Calculated properties

With DD-PBE0, we obtain for ordered Y<sub>3</sub>Ta<sub>0.5</sub>Nb<sub>0.5</sub>O<sub>7</sub> (#12) a calculated widest gap near the Fermi level of 5.287 eV and a calculated gap between filled and empty levels of 5.287 eV.
Calculations on the (0001) surface plane of Ca<sub>3</sub>Mg<sub>4</sub> (#176) (8.2 Å thin film) with HSE06 hybrid DFT (remark: doubtful: it includes the strain energy of another functional's geometry) yield a surface energy of 0.5 J/m2.
Calculations on the (110) surface of Cs2Pt2NiSe4 (Fmmm) (5.7 Å film) with r2SCAN+rVV10 yield an electron affinity of 3.4 eV.
Calculations on BaRuO4F (C2/m) with r2SCAN+rVV10 yield a largest spin moment on one atom of 0.451 μB.
With HSE06 hybrid DFT, we obtain for the (001) surface plane of Sn<sub>2</sub>HgBi<sub>2</sub> (#2) (17.2 Å thin film) (remark: doubtful: it includes the strain energy of another functional's geometry) a surface energy of 0.4 J/m2.
Calculations on Ti incorporated on the Zr sublattice (TiZr) in Hf<sub>3</sub>Zr<sub>2</sub>Ge<sub>3</sub> (#193) (1 out of 8) with PET-MAD-S 1.6 (machine-learned potential) yield a substitution energy of 0.0 eV.
Calculations on a slab cut parallel to the (100) plane of ScHf<sub>2</sub>Zn<sub>9</sub> (~8 Å thick, indexed on the ordered crystal's axes) with HISS yield a work function of 4.1 eV.
With WC, we obtain for ScZrSe (#129) (remark: doubtful: it includes the strain energy of another functional's geometry) a formation energy of -1.1 eV/atom.
With rVV10, we obtain for Hg incorporated on the In sublattice (HgIn) in Ca<sub>2</sub>Au<sub>3</sub>InAl<sub>4</sub> (#115) (1 out of 4) a density of states within about 0.4 eV of the Fermi level of 0.416 states/eV per atom.
Calculations on the (101) surface of Mo5Ir4Ni (P4/mmm) (10.8 Å film) with HSE06 hybrid DFT (remark: doubtful: it includes the strain energy of another functional's geometry) yield a surface energy of 3.2 J/m2.
Calculations on N substituting for B (4-fold site) in MgB4 (Pnma) (1 in 32) with r2SCAN meta-GGA (remark: doubtful: the result may have an error that comes from the set-up or the analysis) yield a mean distance from the doped site to its 4 nearest neighbours of 1.746 Å.
With r2SCAN meta-GGA, we obtain for the (110) surface of Ba2PN3 (Cmcm) (16.4 Å film) an ionization energy of 2.4 eV.